Relaxed structures from a DFT study of interstitial H in amorphous In-Si-Zn oxide (In:Si:Zn = 3:1:2)

They can include metastable forms and reference structures, such as a clean host or a free molecule. Learned potentials proposed many of the starting structures, and made any amorphous part.

A periodic cell (HIn30O85Si10Zn20, charge -1), relaxed in r2SCAN:
146
Lattice="12.2445 0 0 0 12.2445 0 0 0 12.2445" pbc="T T T"
Si 0.233 2.268 0.03
Zn 4.957 10.802 0.104
O 11.516 0.97 0.245
Zn 0.868 5.12 0.353
O 6.243 6.965 0.472
O 3.545 7.235 0.507
Zn 9.355 11.968 0.627
In 8.362 3.385 0.713
O 8.691 5.444 0.807
Si 2.063 7.85 0.816
O 0.924 11.192 0.766
O 4.107 4.329 0.944
In 7.112 8.953 0.945
In 2.796 0.277 1.137
O 5.05 0.33 1.071
O 0.178 3.442 1.143
O 8.012 10.781 1.297
O 6.611 2.465 1.381
O 1.078 6.713 1.469
O 10.496 7.589 1.524
In 4.904 6.132 1.826
O 5.326 9.847 1.774
O 2.14 9.021 1.933
In 4.701 2.829 2.381
In 8.811 6.638 2.433
O 10.402 11.902 2.441
O 2.713 1.914 2.69
Zn 1.027 2.817 2.845
Zn 0.762 10.239 2.77
O 8.741 3.34 2.924
O 7.935 8.545 2.942
Zn 7.596 1.712 3.006
In 11.843 7.382 3.043
O 3.43 11.537 2.973
In 5.686 11.716 3.021
In 9.054 10.385 3.155
O 5.485 4.622 3.256
In 3.82 9.346 3.251
O 11.487 1.96 3.481
O 4.799 7.441 3.522
O 0.651 12.071 3.457
Si 11.334 0.342 3.606
O 7.788 12.142 3.629
O 5.659 1.528 3.7
O 0.326 4.382 3.738
O 11.368 9.382 3.662
O 10.278 6.03 3.917
In 10.502 3.792 4.009
O 2.832 5.08 3.979
Zn 7.228 4.303 4.096
O 7.559 6.199 4.1
Zn 6.496 8.2 4.413
In 2.371 0.468 4.52
O 2.154 9.7 4.475
Si 1.386 5.271 4.591
Zn 4.47 5.767 4.641
O 0.867 6.852 4.579
O 5.464 10.072 4.587
O 10.741 12.063 5.025
O 8.891 10.168 5.399
Zn 6.105 1.977 5.54
Zn 8.535 12.186 5.476
O 7.676 3.198 5.592
In 8.948 6.737 5.559
O 3.976 0.376 5.824
In 10.975 9.995 5.782
O 1.734 2.075 5.883
O 4.77 3.287 6.02
Si 1.881 9.867 6.031
O 10.564 3.623 6.059
O 1.154 4.986 6.2
O 6.689 0.312 6.26
O 7.202 7.903 6.279
O 10.449 7.89 6.449
In 5.164 11.053 6.429
O 1.567 11.414 6.411
O 4.89 5.942 6.491
O 0.538 9.088 6.477
In 0.251 7.016 6.653
In 0.103 2.96 6.86
O 3.205 9.316 6.867
Zn 7.99 9.522 7.035
Si 4.891 4.458 7.139
O 9.135 0.666 7.183
In 3.437 1.921 7.153
In 8.754 3.602 7.325
O 8.634 5.793 7.401
Zn 6.678 6.531 7.711
O 11.047 10.952 7.841
O 11.786 1.132 7.876
Si 10.423 0.24 8.038
Zn 2.152 5.24 8.018
O 6.652 10.601 7.974
O 3.626 4.049 8.115
O 6.235 4.496 8.061
O 1.875 7.093 8.164
In 7.044 0.5 8.331
O 11.62 6.287 8.396
In 0.947 11.819 8.403
O 5.098 1.588 8.493
Si 3.256 9.522 8.515
O 4.102 10.949 8.547
O 0.895 3.85 8.628
In 9.816 7.292 8.556
O 10.17 3.329 8.84
O 8.894 9.195 8.789
O 2.408 1.072 8.918
O 7.748 2.323 8.941
O 1.761 9.844 9.096
O 4.045 8.467 9.396
O 9.881 0.171 9.591
O 6.682 7.092 9.646
In 5.925 3.229 9.706
Zn 5.703 10.465 9.663
In 11.376 4.683 9.772
In 0.77 7.607 9.81
Zn 4.129 0.423 9.888
Zn 10.385 10.331 9.87
In 1.934 2.727 10.092
O 11.173 8.542 10.093
Zn 7.636 8.755 10.143
In 9.354 2.114 10.344
O 9.564 6.042 10.276
O 6.13 0.048 10.429
O 0.432 11.656 10.503
O 12.12 2.89 10.831
O 4.731 5.366 10.765
O 4.152 2.834 10.894
In 4.903 7.433 10.957
O 7.258 3.926 11.142
Zn 1.892 10.35 11.136
In 7.655 5.965 11.249
O 12.163 6.079 11.177
O 5.959 9.403 11.248
O 2.243 4.521 11.295
O 3.387 11.503 11.46
Si 3.833 4.309 11.579
O 1.556 8.474 11.627
H 9.878 3.36 11.748
In 10.472 7.368 11.744
O 8.486 8.138 11.762
O 10.632 10.837 11.874
Si 11.993 11.706 11.985
O 8.487 1.269 12.101
O 1.761 1.697 12.111
Zn 6.539 0.957 12.207

A periodic cell (HIn30O85Si10Zn20, charge -1), relaxed in HSE06:
146
Lattice="12.2445 0 0 0 12.2445 0 0 0 12.2445" pbc="T T T"
Si 0.249 2.278 0.03
Zn 4.966 10.799 0.111
O 11.534 0.981 0.243
Zn 0.874 5.13 0.349
O 6.228 6.989 0.459
O 3.548 7.243 0.51
Zn 9.372 11.957 0.61
In 8.349 3.381 0.706
O 8.603 5.431 0.839
Si 2.072 7.857 0.821
O 0.946 11.214 0.754
O 4.123 4.334 0.934
In 7.114 8.953 0.948
In 2.805 0.283 1.131
O 5.053 0.326 1.077
O 0.2 3.444 1.146
O 8.039 10.763 1.282
O 6.609 2.465 1.377
O 1.085 6.726 1.47
O 10.512 7.508 1.516
In 4.913 6.141 1.809
O 5.342 9.858 1.788
O 2.157 9.028 1.935
In 4.707 2.843 2.378
In 8.821 6.631 2.44
O 10.398 11.889 2.456
O 2.726 1.916 2.682
Zn 1.025 2.812 2.85
Zn 0.781 10.23 2.796
O 8.744 3.329 2.93
O 7.95 8.541 2.929
Zn 7.593 1.706 2.992
In 11.838 7.367 3.049
O 3.428 11.543 2.97
In 5.66 11.733 3.031
O 5.476 4.637 3.241
In 9.024 10.401 3.151
In 3.831 9.351 3.252
O 11.479 1.944 3.488
O 4.801 7.446 3.505
O 0.655 12.069 3.468
Si 11.336 0.328 3.613
O 7.763 12.134 3.624
O 5.659 1.544 3.693
O 11.391 9.356 3.655
O 0.312 4.361 3.763
O 10.268 6.011 3.927
In 10.496 3.77 4.021
O 2.804 5.078 4.008
Zn 7.23 4.319 4.083
O 7.571 6.212 4.101
Zn 6.504 8.194 4.407
In 2.376 0.467 4.518
O 2.177 9.699 4.486
Si 1.36 5.264 4.612
Zn 4.448 5.781 4.628
O 0.835 6.836 4.593
O 5.456 10.086 4.593
O 10.749 12.04 5.027
O 8.896 10.159 5.388
Zn 6.119 2 5.533
Zn 8.525 12.167 5.481
O 7.68 3.23 5.599
In 8.949 6.732 5.563
O 3.965 0.371 5.826
In 10.973 9.982 5.763
O 1.738 2.063 5.889
O 4.765 3.282 6.028
Si 1.883 9.862 6.037
O 10.571 3.581 6.063
O 1.124 4.989 6.215
O 6.683 0.329 6.259
O 7.211 7.895 6.279
O 10.443 7.883 6.448
In 5.172 11.071 6.424
O 1.575 11.403 6.424
O 4.88 5.936 6.478
O 0.53 9.087 6.456
In 0.239 7.026 6.668
In 0.114 2.945 6.859
O 3.192 9.296 6.876
Zn 7.995 9.51 7.043
In 3.443 1.92 7.147
Si 4.874 4.461 7.135
O 9.133 0.645 7.186
In 8.773 3.601 7.319
O 8.638 5.784 7.395
Zn 6.673 6.523 7.712
O 11.045 10.949 7.849
O 11.784 1.125 7.865
Si 10.423 0.235 8.039
Zn 2.13 5.238 8.017
O 6.661 10.62 7.963
O 3.607 4.055 8.098
O 6.208 4.508 8.065
O 1.841 7.092 8.188
In 7.032 0.511 8.322
O 11.599 6.28 8.393
In 0.953 11.832 8.398
O 5.097 1.598 8.485
Si 3.255 9.53 8.513
O 4.111 10.949 8.524
O 0.881 3.837 8.628
In 9.806 7.271 8.558
O 8.898 9.163 8.795
O 2.408 1.091 8.913
O 7.745 2.324 8.924
O 10.147 3.343 8.865
O 1.77 9.869 9.095
O 4.039 8.485 9.407
O 9.888 0.188 9.589
In 5.93 3.233 9.69
O 6.685 7.085 9.657
Zn 5.703 10.478 9.652
In 11.377 4.682 9.768
In 0.765 7.599 9.835
Zn 4.127 0.43 9.881
Zn 10.416 10.327 9.855
In 1.934 2.737 10.092
O 11.182 8.533 10.108
Zn 7.65 8.735 10.165
In 9.331 2.111 10.339
O 9.556 6.05 10.292
O 6.127 0.062 10.412
O 0.447 11.674 10.494
O 12.134 2.912 10.841
O 4.72 5.392 10.768
O 4.165 2.856 10.877
In 4.907 7.446 10.951
O 7.25 3.926 11.129
Zn 1.898 10.359 11.135
O 12.157 6.075 11.169
O 5.974 9.415 11.236
O 2.252 4.519 11.294
In 7.647 5.96 11.257
O 3.401 11.504 11.465
Si 3.841 4.32 11.572
O 1.567 8.476 11.631
In 10.468 7.369 11.738
H 9.872 3.343 11.767
O 8.492 8.129 11.788
O 10.664 10.851 11.86
Si 12.017 11.726 11.975
O 8.484 1.261 12.094
O 1.772 1.702 12.104
Zn 6.534 0.959 12.199

A periodic cell (HIn30O85Si10Zn20, charge +1), relaxed in r2SCAN:
146
Lattice="12.2445 0 0 0 12.2445 0 0 0 12.2445" pbc="T T T"
Zn 5.003 10.957 0.037
O 11.563 0.895 0.367
Zn 0.896 5.123 0.357
O 6.327 7.035 0.499
O 3.58 7.273 0.547
Zn 9.375 12.069 0.627
In 8.369 3.435 0.713
O 8.844 5.442 0.75
O 0.961 11.153 0.782
O 7.611 11.281 0.787
O 4.203 4.369 0.888
Si 2.08 7.84 0.854
In 7.125 9.194 0.857
In 2.742 0.278 0.988
O 4.888 0.547 1.04
O 0.193 3.433 1.11
O 6.805 2.244 1.285
O 1.115 6.683 1.502
O 10.553 7.644 1.525
O 5.273 9.987 1.738
In 4.965 6.184 1.826
O 2.113 9.003 1.997
In 4.933 2.793 2.09
In 8.815 6.75 2.334
O 2.719 2.09 2.398
O 10.355 11.868 2.404
Zn 0.699 10.244 2.699
Zn 0.913 2.783 2.833
O 7.98 8.741 2.769
O 8.718 3.351 2.911
Zn 7.709 1.645 3.019
O 3.335 11.729 2.987
In 5.617 11.797 2.979
H 3.063 1.489 3.083
In 11.867 7.327 3.062
O 5.527 4.609 3.167
In 3.809 9.396 3.235
In 9.207 10.345 3.29
O 11.396 1.954 3.43
O 0.59 12.082 3.421
O 4.762 7.462 3.531
Si 11.273 0.343 3.578
O 5.697 1.588 3.627
O 7.792 12.036 3.557
O 0.299 4.351 3.746
O 11.363 9.367 3.675
O 10.229 6.045 3.882
In 10.463 3.821 4.016
Zn 7.245 4.404 4.038
O 7.529 6.351 3.966
O 2.83 4.979 4.057
Zn 6.439 8.231 4.399
O 2.201 9.859 4.536
O 5.442 10.099 4.537
Si 1.378 5.19 4.631
Zn 4.465 5.72 4.625
O 0.874 6.779 4.607
In 2.154 0.108 4.791
O 10.682 12.013 4.972
O 8.907 10.109 5.426
Zn 8.48 12.126 5.449
Zn 6.129 2.052 5.469
O 7.657 3.31 5.546
In 8.897 6.767 5.518
O 3.923 0.301 5.828
In 10.995 9.92 5.826
O 1.641 1.938 5.915
O 4.747 3.256 6.036
O 10.535 3.586 6.044
Si 1.892 9.75 6.102
O 6.667 0.361 6.178
O 1.1 4.879 6.237
O 7.155 7.916 6.246
O 10.431 7.846 6.435
O 0.55 8.951 6.436
In 5.19 11.046 6.401
O 4.913 5.893 6.487
O 1.504 11.277 6.544
In 0.213 6.913 6.66
In 0.035 2.906 6.926
O 3.224 9.225 6.898
Zn 7.989 9.483 7.049
In 3.433 1.889 7.106
O 9.113 0.543 7.167
Si 4.876 4.42 7.167
In 8.716 3.671 7.294
O 8.58 5.83 7.368
Zn 6.625 6.531 7.705
O 11.082 10.856 7.787
O 11.729 1.067 7.93
O 6.681 10.639 7.919
Si 10.408 0.098 7.996
O 3.583 4 8.117
O 6.215 4.456 8.097
Zn 2.107 5.179 8.054
O 1.842 7.024 8.162
In 7.068 0.518 8.257
O 11.583 6.267 8.404
O 5.121 1.567 8.475
In 9.794 7.287 8.539
Si 3.28 9.479 8.539
O 4.145 10.889 8.548
In 0.934 11.803 8.496
O 10.191 3.394 8.733
O 0.851 3.768 8.747
O 8.902 9.192 8.785
O 2.429 1.039 8.887
O 7.816 2.307 8.915
O 1.777 9.817 9.105
O 3.994 8.386 9.421
O 9.868 0.014 9.556
O 6.705 7.119 9.641
Zn 5.787 10.483 9.625
In 6.015 3.164 9.736
Zn 4.166 0.38 9.817
In 11.35 4.718 9.792
In 0.795 7.601 9.818
Zn 10.359 10.286 9.949
In 2.102 2.734 10.057
O 11.198 8.541 10.092
Zn 7.658 8.76 10.147
In 9.561 2.033 10.158
O 9.56 6.075 10.288
O 6.171 0.056 10.423
O 0.396 11.585 10.546
O 4.763 5.429 10.737
O 4.196 2.887 10.871
O 11.51 2.896 10.98
In 4.926 7.475 10.988
Zn 1.915 10.292 11.121
O 7.333 3.965 11.154
O 12.178 6.084 11.191
O 5.935 9.434 11.218
O 2.266 4.535 11.287
In 7.659 6.012 11.252
O 3.371 11.514 11.388
Si 3.872 4.374 11.539
In 10.501 7.393 11.745
O 1.554 8.456 11.669
O 8.533 8.253 11.794
O 1.604 1.749 11.878
O 8.875 1.574 12.039
O 10.612 10.806 11.964
Si 11.989 11.651 12.036
Zn 6.773 0.712 12.221
Si 0.084 2.275 12.228

A periodic cell (HIn30O85Si10Zn20, charge +1), relaxed in HSE06:
146
Lattice="12.2445 0 0 0 12.2445 0 0 0 12.2445" pbc="T T T"
Zn 4.987 10.912 0.05
O 11.568 0.908 0.351
Zn 0.902 5.139 0.359
O 6.315 7.055 0.488
O 3.587 7.288 0.558
Zn 9.385 12.066 0.608
In 8.326 3.427 0.712
O 8.765 5.426 0.781
O 0.976 11.185 0.769
O 7.625 11.271 0.77
In 2.757 0.286 0.941
O 4.217 4.38 0.893
Si 2.09 7.853 0.862
In 7.135 9.2 0.861
O 4.901 0.484 1.028
O 0.224 3.431 1.104
O 6.761 2.255 1.287
O 1.125 6.704 1.51
O 10.572 7.565 1.514
In 4.976 6.202 1.816
O 5.281 9.976 1.766
O 2.133 9.024 1.995
In 4.918 2.832 2.139
In 8.828 6.746 2.34
O 2.749 2.073 2.381
O 10.352 11.859 2.405
O 8.015 8.745 2.747
Zn 0.705 10.252 2.698
Zn 0.928 2.773 2.825
O 8.718 3.338 2.913
H 3.062 1.365 2.979
Zn 7.689 1.64 3.003
O 3.326 11.791 2.991
In 5.594 11.806 2.978
In 11.858 7.322 3.072
O 5.524 4.639 3.171
In 3.822 9.384 3.246
In 9.191 10.362 3.297
O 11.399 1.939 3.424
O 0.587 12.071 3.448
O 4.765 7.463 3.529
Si 11.271 0.332 3.577
O 5.693 1.593 3.628
O 7.773 12.031 3.554
O 11.365 9.353 3.663
O 0.294 4.322 3.764
O 10.225 6.025 3.892
In 10.463 3.796 4.018
Zn 7.258 4.422 4.029
O 7.549 6.369 3.97
O 2.805 4.977 4.085
Zn 6.438 8.222 4.419
O 2.234 9.868 4.541
O 5.434 10.107 4.548
Si 1.352 5.18 4.649
Zn 4.44 5.734 4.626
O 0.84 6.76 4.618
In 2.16 0.115 4.805
O 10.668 12 4.962
O 8.909 10.104 5.422
Zn 6.138 2.074 5.47
In 8.905 6.76 5.524
Zn 8.475 12.12 5.457
O 7.659 3.337 5.555
In 10.989 9.916 5.816
O 3.917 0.293 5.85
O 1.651 1.932 5.933
O 10.547 3.538 6.038
O 4.744 3.257 6.051
Si 1.896 9.751 6.098
O 6.67 0.381 6.188
O 1.071 4.883 6.251
O 7.17 7.904 6.256
O 10.428 7.844 6.436
O 0.545 8.955 6.395
In 5.21 11.066 6.397
O 4.893 5.891 6.488
O 1.507 11.273 6.544
In 0.205 6.928 6.674
In 0.048 2.896 6.926
O 3.207 9.204 6.905
In 3.443 1.89 7.107
Zn 7.996 9.474 7.061
O 9.117 0.542 7.173
Si 4.856 4.426 7.172
In 8.744 3.659 7.283
O 8.59 5.815 7.361
Zn 6.627 6.515 7.712
O 11.073 10.857 7.779
O 11.739 1.058 7.912
O 6.694 10.653 7.91
Si 10.414 0.101 7.993
O 3.562 4.005 8.111
O 6.184 4.473 8.11
Zn 2.081 5.179 8.051
O 1.808 7.026 8.184
In 7.062 0.529 8.259
O 11.564 6.256 8.399
O 5.124 1.584 8.474
In 9.785 7.263 8.54
Si 3.277 9.483 8.535
O 4.157 10.881 8.524
In 0.951 11.822 8.488
O 10.178 3.398 8.75
O 0.842 3.754 8.757
O 8.912 9.159 8.793
O 2.439 1.054 8.885
O 7.816 2.313 8.905
O 1.782 9.844 9.095
O 3.979 8.404 9.439
O 9.89 0.032 9.553
Zn 5.79 10.493 9.617
In 6.022 3.17 9.726
O 6.71 7.113 9.656
Zn 4.176 0.375 9.801
In 11.346 4.716 9.79
In 0.791 7.587 9.844
Zn 10.394 10.287 9.927
In 2.128 2.753 10.048
O 11.214 8.535 10.108
In 9.547 2.034 10.16
Zn 7.678 8.737 10.17
O 9.553 6.084 10.305
O 6.182 0.064 10.393
O 0.401 11.593 10.531
O 4.751 5.456 10.752
O 4.207 2.912 10.863
O 11.475 2.922 11.002
In 4.932 7.488 10.985
O 7.32 3.97 11.147
Zn 1.908 10.293 11.104
O 12.172 6.08 11.185
O 5.949 9.438 11.211
O 2.276 4.536 11.297
In 7.652 6.008 11.263
O 3.378 11.501 11.376
Si 3.879 4.387 11.546
In 10.499 7.399 11.738
O 1.565 8.456 11.673
O 1.594 1.755 11.84
O 8.543 8.252 11.821
O 8.858 1.587 12.037
O 10.636 10.82 11.951
Si 12.003 11.671 12.021
Zn 6.757 0.695 12.224
Si 0.084 2.29 12.213
